First-principles data

Calculations on ordered In0.5Ga0.5As (space group Cm, monoclinic) (+1.5% (001) biaxial strain, out-of-plane dimension fixed) with HISS yield a calculated minimum direct band gap of 0.910 eV, a strain energy of 5.605 meV per atom and a mean in-plane stress (negative in compression) of 2.311 GPa. As measured, unstrained In0.5Ga0.5As (alloy, F-43m) has a band gap of 0.75 eV.
Calculations on Na2LiTlI4 (space group Cmmm, orthorhombic) (-0.5% (010) biaxial strain) with RS-DDH yield a calculated minimum direct band gap of 4.741 eV.
Calculations on Rh2Ga2Ge (space group P-3m1, trigonal) with MACE-MPA-0 (machine-learned potential) yield a frequency of the lowest Γ-point optical mode (negative values denote imaginary frequencies) of 102.5 1/cm.
Calculations on ordered Ba0.5Sr0.5WO4 (space group I-4m2, tetragonal) with r²SCAN yield a calculated band gap of 5.04 eV.
With SCAN+rVV10, we obtain for Sc2Se3 (space group Immm, orthorhombic) (uniaxial strain ε = +1% along [010]) a V/N of 24.4 A^3/atom.
Calculations on CsInSe (space group Cmcm, orthorhombic) with GGA-PBEsol yield a frequency of the lowest Γ-point optical mode (negative values denote imaginary frequencies) of 34.94 1/cm.
Calculations on ordered Cd0.2Zn0.8S0.6Te0.4 (space group R3m, rhombohedral) (+0.75% (11-20) biaxial strain) with HISS yield a calculated band gap of 1.58 eV.
Calculations on CoPdGe4 (space group R-3m) (-3% biaxial strain in the (0001) plane) with LDA yield an electronic density of states near the Fermi level (within about 0.2 eV) of 0.358 states/eV per atom.